Calculated properties

PBEsol gives V2La3N6 (space group I4/mmm, tetragonal) a density of states within about 0.4 eV of the Fermi energy of 0.235 states/eV per atom.
PBEsol gives TaLa2SrO6 (space group R-3, rhombohedral) a density of states within about 0.2 eV of the Fermi energy of 0.473 states/eV per atom.